Computed values

formula; symmetry; case; theory; E_form [eV]
ordered HgS0.25Se0.5Te0.25; P1; neutral Se-site vacancy (site 1 of 2), 32 atoms per supercell, pure elements as reference; GGA-PBEsol; 1.39